Hf2SSeTe2 in P3m1 by r2SCAN+rVV10 => single-crystal elastic constant C44 10.75 GPa, ν_VRH 0.219
KNaMg2Bi2 in P4mm, #99 by PET-MAD-S 1.6 (machine-learned potential) => single-crystal elastic constant C44 9.66 GPa, ν_VRH 0.252, polycrystalline longitudinal sound velocity 2.944 km s⁻¹, transverse elastic wave velocity in the polycrystal 1.695 km s⁻¹, Debye temperature from elastic constants 177.7 K
Ag2CdPbS4 in I-42m, #121 by PBEsol => single-crystal elastic constant C44 21.50 GPa, ν_VRH 0.391, polycrystalline longitudinal sound velocity 3.720 km s⁻¹, transverse elastic wave velocity in the polycrystal 1.573 km s⁻¹, Debye temperature from elastic constants 182.2 K
In3Ga2As4P in R3m, #160 by PBEsol => single-crystal elastic constant C44 28.79 GPa, ν_VRH 0.278, Vickers hardness H_V from an empirical formula 4.849 GPa, polycrystalline longitudinal sound velocity 4.429 km s⁻¹, transverse elastic wave velocity in the polycrystal 2.457 km s⁻¹, Debye temperature from elastic constants 277.1 K
Sc3In2AgSe8 in R3m by PBEsol => single-crystal elastic constant C44 13.31 GPa, ν_VRH 0.371, polycrystalline longitudinal sound velocity 4.012 km s⁻¹, transverse elastic wave velocity in the polycrystal 1.818 km s⁻¹, Debye temperature from elastic constants 208.7 K
HfPdAgAl in F-43m, #216 by HSE06 => single-crystal elastic constant C44 56.71 GPa, ν_VRH 0.402
In4NAs2Bi in I-4, #82 by SevenNet-l3i5 (machine-learned potential) => single-crystal elastic constant C44 21.34 GPa, ν_VRH 0.328, polycrystalline longitudinal sound velocity 3.160 km s⁻¹, transverse elastic wave velocity in the polycrystal 1.599 km s⁻¹, Debye temperature from elastic constants 176.5 K
Hf2Cu2Si2AsP in P4mm, #99 by PET-OMat-S (machine-learned potential) => single-crystal elastic constant C44 73.06 GPa, ν_VRH 0.274, polycrystalline longitudinal sound velocity 5.077 km s⁻¹, transverse elastic wave velocity in the polycrystal 2.833 km s⁻¹, Debye temperature from elastic constants 375.9 K
Ti3WRu4 in P4/mmm, #123 by PET-OMat-S (machine-learned potential) => single-crystal elastic constant C44 105.7 GPa, ν_VRH 0.298, polycrystalline longitudinal sound velocity 5.981 km s⁻¹, transverse elastic wave velocity in the polycrystal 3.207 km s⁻¹, Debye temperature from elastic constants 435.3 K
Cu2GaBS4 in I-4, #82 by PET-OMAD-S+D3(BJ) (machine-learned potential) => single-crystal elastic constant C44 62.15 GPa, ν_VRH 0.314, polycrystalline longitudinal sound velocity 6.131 km s⁻¹, transverse elastic wave velocity in the polycrystal 3.194 km s⁻¹, Debye temperature from elastic constants 426.9 K
SrMgAg2Si2 in P-3m1, #164 by PET-OMat-S (machine-learned potential) => single-crystal elastic constant C44 22.08 GPa, ν_VRH 0.307, polycrystalline longitudinal sound velocity 4.320 km s⁻¹, transverse elastic wave velocity in the polycrystal 2.280 km s⁻¹, Debye temperature from elastic constants 274.5 K
InAl2P2As in I-4m2, #119 by MACE-MPA-0 (machine-learned potential) => single-crystal elastic constant C44 50.72 GPa, ν_VRH 0.306, Vickers hardness H_V from an empirical formula 5.445 GPa, polycrystalline longitudinal sound velocity 5.973 km s⁻¹, transverse elastic wave velocity in the polycrystal 3.159 km s⁻¹, Debye temperature from elastic constants 367.5 K